Mo (Im-3m), B-H pair (interstitial B and interstitial H), 108-site supercell, 3.10 Å apart, sharing 1 host neighbour, B beside 6 Mo, H beside 4 Mo | DFT-r2SCAN (remark: not checked against measurements) | binding energy (positive if they attract): -0.020 eV
Ru (P63/mmc), Si-C pair (Si on Ru's site and interstitial C), 96-site cell, d_pair = 3.37 Å, 3 host neighbors in common, CN(C–Ru) = 6 | DFT-r2SCAN (remark: not checked against measurements; the interaction reaches far, so further shells and periodic images may matter) | binding energy (positive if they attract): 0.115 eV
Cu (Fm-3m), Mn-P pair (Mn on Cu's site and P on Cu's site), 108-site cell, d_pair = 4.41 Å, site-to-site distance 4.37 Å, 2 host neighbors in common | PBEsol on rescaled r²SCAN geometries (remark: the same calculation in r2SCAN missed its lab check on indium's pairs in Cu and Ag) | binding energy (positive if they attract): 0.016 eV